GaCrCl<sub>2</sub>F (P4/mmm, tetragonal)
functional: r2SCAN+U
m<sub>e</sub>*: 0.34 m₀

Cs<sub>2</sub>CeBr<sub>2</sub>Cl<sub>4</sub> (I4/mmm, tetragonal)
functional: r2SCAN+rVV10
V<sub>zz</sub> at the Cs nucleus: 0.88 ×10²¹ V/m²
η of the EFG at Cs: 0.00
Cs quadrupolar coupling magnitude: 0.073 MHz
highest ν<sub>NQR</sub>(Cs): 0.016 MHz
V<sub>zz</sub> at the Ce nucleus: 4.43 ×10²¹ V/m²
η of the EFG at Ce: 0.00

Fe<sub>3</sub>Pt<sub>4</sub>Cu (P4/mmm, tetragonal)
functional: r2SCAN
remark: metallic, and in good metals electrons carry most of the heat
bulk/shear modulus ratio: 2.64
v<sub>l</sub>: 4.62 km s⁻¹
transverse sound velocity: 2.32 km s⁻¹
average elastic wave velocity v<sub>m</sub>: 2.60 km s⁻¹
Debye temperature θ<sub>D</sub>: 323 K
lower limit of lattice thermal conductivity: 0.90 W/(m K)

Co<sub>5</sub>Pd (Cmmm, orthorhombic)
functional: r2SCAN
saturation magnetization: 1.63 T
spin polarization P at the Fermi energy: -70 %